Computed values

LaAgF4 (space group P4/mmm, tetragonal), (101) facet, 6.6-Å-thick slab by SG4 → ionization energy 6.16 eV
chalcopyrite BeGeAs2, (110) facet, 3.8-Å-thick slab by DFT-LDA → ionization energy 5.46 eV
ordered Cd0.8Zn0.2S0.8Te0.2 (space group I-4m2, tetragonal), (100) facet, 8.3-Å-thick slab by DFT (PBEsol) → ionization energy 5.16 eV
Ag2ClBr (space group I-42d), (110) surface, 4.2 Å film by TASK → ionization energy 6.18 eV
Na2CN2 (space group C2/m), (100) surface, 9.5 Å film by r2SCAN meta-GGA → ionization energy 4.28 eV
Ca2MnBr6, neutral Ca vacancy in a sheet, 27-atom cell by MS1 → ionization energy 6.87 eV
ordered Na0.5Li0.5O (space group P6_3/mmc, hexagonal), (11-20) facet, 8.2-Å-thick slab by WC → ionization energy 3.35 eV
copper(II) hexafluorozirconate (CuZrF6) (space group C2/m, monoclinic), (100) facet, 8.6-Å-thick slab by PBEsol+U → ionization energy 7.76 eV
Fr2Zn2Te3 (space group C2/m, monoclinic), (010) facet, 11.2-Å-thick slab by HSE06 hybrid DFT (remark: doubtful: the cell's symmetry or starting geometry may have kept it from a lower structure) → ionization energy 4.44 eV
MgAgP (space group F-43m, cubic), (110) facet, 6.4-Å-thick slab by r2SCAN meta-GGA → ionization energy 4.30 eV
InGa2TeSe2 (space group Cm, monoclinic), two-dimensional (2D) nanosheet, 2-layer stack by PBE0@PBE (remark: doubtful) → ionization energy 5.80 eV
Ba2GeNAs (space group P21/m), (010) surface, 10.4 Å film by HSE06 hybrid DFT → ionization energy 3.07 eV
zinc tantalate (ZnTa2O6) (space group Imm2, orthorhombic), (100) facet, 5.6-Å-thick slab by r2SCAN meta-GGA → ionization energy 7.10 eV
ordered Cd0.2Hg0.6Zn0.2Te (space group R3m, rhombohedral), (11-20) facet, 4.5-Å-thick slab by DFT-LDA → ionization energy 5.36 eV
As2Se3 (space group C2/m), sheet, 2 layers by rev-vdW-DF2 → ionization energy 5.38 eV
Ga2AlBAs4 (space group R3m, rhombohedral), (11-20) facet, 5.8-Å-thick slab by DFT (PBEsol) → ionization energy 4.73 eV
LaAuSn (space group P6_3mc, hexagonal), (11-20) facet, 4.8-Å-thick slab by DFT (PBEsol) → ionization energy 3.68 eV
ordered PbS0.25Se0.5Te0.25 (space group R3m, rhombohedral), (11-20) facet, 6.5-Å-thick slab by r2SCAN meta-GGA → ionization energy 4.73 eV
HfTi2SiO8 (space group Cmm2, orthorhombic), (010) facet, 9.7-Å-thick slab by rMS-RPBEl → ionization energy 6.80 eV
rhombohedral CrCl3 (space group R-3), sheet, 1 layer by DFT-LDA → ionization energy 6.67 eV
SrPSe3 (space group P2_1/c, monoclinic), (100) facet, 11.5-Å-thick slab by r2SCAN meta-GGA → ionization energy 5.58 eV
AgTlS (space group Pnma), (010) surface, 4.3 Å film by DFT (PBEsol) → ionization energy 4.31 eV
Cd2OTe (space group I-42d, tetragonal), (110) facet, 4.1-Å-thick slab by TM → ionization energy 5.69 eV
LiVF6 (space group C2/m, monoclinic), (010) facet, 10.8-Å-thick slab by r2SCAN meta-GGA → ionization energy 10.01 eV